IrPS3Se (C2/m); MACE-MPA-0+D3(BJ) (machine-learned potential); G_VRH: 13.96 GPa; VRH-averaged elastic modulus E: 37.57 GPa; ν_H: 0.346